At the rev-vdW-DF2 level, the band of the wag of H bonded to Mo and Si (the higher in wavenumber of 2 such; one mode per cell) at the reacting site before the step SiH2Cl* → SiH2* + Cl* (earlier: SiH2Cl2 dissociates at its bond to Cl) on clean Mo(110) (computational cell 1.1 nm² in area) (remark: such values missed their lab check in r2SCAN+rVV10) shows a harmonic vibrational frequency of 550 cm-1.

According to r²SCAN+rVV10, the band of the O-H stretch of OH bonded to two Hf (one mode per cell) at the reacting site before the step O-H* + O-MoO2Cl* → (O)2MoO2* + HCl (earlier: MoO2Cl2 binds at O-H and loses Cl as HCl) on hydroxylated (001)-oriented monoclinic HfO₂ surface with 7.6 × 10¹⁴ bridging OH/cm² (computational cell 1.1 nm² in area) (remark: such values missed their lab check in r2SCAN+rVV10) has a harmonic vibrational frequency of 3833 cm-1, an anharmonic frequency (Morse estimate) of 3647 cm-1 and a vibrational wavenumber in the harmonic approximation with hydrogen exchanged for deuterium of 2792 cm-1.

At the r²SCAN+rVV10 level, the band of the rock of CH2 bonded to C and N (mixed with the torsion of OH bonded to Si; C-C stretch of CH2 bonded to two C; the 2nd highest in wavenumber of 4 such; one mode per cell) at the reacting site after the step O-H* + SiMe3(NC4H8) → O-SiMe2(NC4H8)* + CH4 on α-cristobalite SiO2(101) with 4.9 single silanols per nm² (1.6 nm² cell) (remark: such values missed their lab check in r2SCAN+rVV10; the product may have lower forms) shows a harmonic vibrational frequency of 1059 cm-1.

At the r²SCAN+rVV10 level, the band of the rock of CH3 bonded to N (mixed with the antisymmetric deformation of CH3 bonded to N; the highest in wavenumber of 4 such; 5 modes per cell) at the reacting site after the step Ta(NMe2)5 → Ta(NMe2)4* + NMe2* on clean Ru(0001) (computational cell 1.0 nm² in area) (remark: such values missed their lab check in r2SCAN+rVV10; the product may have lower forms) shows a mean harmonic wavenumber weighted by IR intensity of 1253 cm-1.

According to PBEsol, the band of the bend of OH bonded to Ga and In (the higher in wavenumber of 2 such; one mode per cell) at the reacting site before the step O-H* + O-MoO2Cl* → (O)2MoO2* + HCl (earlier: MoO2Cl2 binds at O-H and loses Cl as HCl) on amorphous InGaZnO₄ with 6.9 OH/nm² (computational cell 1.2 nm² in area) (remark: such values missed their lab check in r2SCAN+rVV10; one small patch, and a learned potential made the glass) has a harmonic vibrational frequency of 1123 cm-1.

According to RPBE at r²SCAN's lattice, the Mg_In–P_In center in InP (indium phosphide) (charge +1, Cs symmetry, local vibrational mode: the highest of 12 found about its light atoms) (remark: further local modes may be missing) has a harmonic vibrational frequency (64-site supercell, single k-point) of 398 cm-1.

According to HSE06 at r²SCAN's lattice, Si on La's site next to Sr on La's site in hexagonal La2O3 (P-3m1) (charge -2, C1 symmetry, local vibrational mode: the highest of 2, mainly a stretch of O-Si) (remark: its lab check passed, but had no case like this; the structure may be metastable in r2SCAN) has a harmonic frequency of 713 cm-1.

At the rev-vdW-DF2 level, the band of the antisymmetric deformation of CH3 bonded to Si (6 modes per cell) at the reacting site after the step O-H* + SiMe3(NMe2) → O-SiMe3* + HNMe2 on hydroxyl-terminated bixbyite Y₂O₃(111) with 3.1 bridging OH groups per square nanometer (computational cell 1.9 nm² in area) (remark: such values missed their lab check in r2SCAN+rVV10; the product may have lower forms) shows a mean harmonic wavenumber weighted by IR intensity of 1421 cm-1.

According to PBEsol, the band of the symmetric N-H stretch of weakly hydrogen-bonded NH2 bonded to Hf and Si (one mode per cell) at the reacting site after the step N-Hf(NH2)(NEtMe)2* + NH3 → N-Hf(NH2)2(NEtMe)* + HNEtMe (earlier: Hf(NEtMe)4 binds at N-H and loses NEtMe as HNEtMe, then NH3 replaces the grafted group's NEtMe with NH2, releasing HNEtMe) on β-Si₃N₄(0001) surface terminated with 6.0 NH₂ and 6.0 NH per nm² (computational cell 1.5 nm² in area) (remark: such values missed their lab check in r2SCAN+rVV10; the product may have lower forms) has a harmonic vibrational frequency of 3362 cm-1.

At the rev-vdW-DF2 level, the band of the umbrella of GeH3 bonded to Ge (one mode per cell) at the reacting site after the step Ge2H6(g) → Ge2H5* + H* (at the two atoms of one dimer (bare Ge and bare Ge)) on otherwise H-covered Si(001)-2×1 (2.4 nm² cell) (remark: the product may have lower forms) shows a harmonic vibrational frequency of 758 cm-1.

According to RPBE at r²SCAN's lattice, Na on In's site in bixbyite In2O3 (Ia-3) (charge -2, S6 symmetry, local vibrational mode: the only one, 2-fold degenerate, in a phonon gap) (remark: its lab check passed, but had no case like this; may lie within the host's longitudinal optical band) has a harmonic frequency of 287 cm-1.

At the HSE06 level, Cl on S's site next to O on S's site in 2H-MoS2 (P63/mmc) (2H polytype, at the measured lattice, charge 0, Cs symmetry, local vibrational mode: the highest of 3, mainly a stretch of Mo-O) shows a harmonic frequency of 531 cm-1.